Calculated properties

ClCuTe (P4122); r2SCAN+rVV10; net magnetic moment: 0.00 μB per atom
AlFe2Sc4Si3 (P-1); r²SCAN; net magnetic moment: 0.00 μB per atom
Pr2CuGaO6 (P21/c); HSE (remark: 4f moments left out); net magnetic moment: 0.00 μB per atom
IrKLa2O6 (P21/c); r²SCAN; net magnetic moment: 0.00 μB per atom
Ca3OsO6 (P21/c); r²SCAN; net magnetic moment: 0.00 μB per atom
MoO4Sr (I41/amd); GGA-PBE; net magnetic moment: 0.00 μB per atom
C2N4RbSc (R-3m); r²SCAN; net magnetic moment: 0.00 μB per atom
Sc2Ni2Sn (P4/mbm); GGA-PBE; net magnetic moment: 0.00 μB per atom
PtS2Tl2 (Pbam); r2SCAN+rVV10; net magnetic moment: 0.00 μB per atom
LuNaO8Pd6 (Pm-3); r²SCAN; net magnetic moment: 0.00 μB per atom
BeCO3 (P3121); PBE0; net magnetic moment: 0.00 μB per atom
Cl2NTa (P21/m); r2SCAN+rVV10; net magnetic moment: 0.00 μB per atom
LiMnPd3O5 (F222); r2SCAN+U (remark: the magnetic order is undecided); net magnetic moment: 0.00 μB per atom
Ti2CrC2N (P-3m1); r²SCAN; net magnetic moment: 0.00 μB per atom
Ru2S4Sn (Fd-3m); GGA-PBE; net magnetic moment: 0.00 μB per atom
Bi2O7Si2 (C2); r²SCAN; net magnetic moment: 0.00 μB per atom
Bi2O2Se3Sr2 (C2/m); r2SCAN+rVV10; net magnetic moment: 0.00 μB per atom
Cs2I3Rb (Immm); HSEsol; net magnetic moment: 0.00 μB per atom
Ge2Rh2Sr (P4/nmm); r²SCAN; net magnetic moment: 0.00 μB per atom
ISTl3 (P4/nmm); rev-vdW-DF2; net magnetic moment: 0.00 μB per atom
AgCuLa2Sb4 (P-4m2); r²SCAN; net magnetic moment: 0.00 μB per atom
AgF2 (Cmce); r2SCAN+rVV10; net magnetic moment: 0.00 μB per atom
Ca5UC4 (C2); GGA-PBE; net magnetic moment: 0.00 μB per atom
Fe4Li4Ni3O11 (I4mm); r2SCAN+U; net magnetic moment: 0.00 μB per atom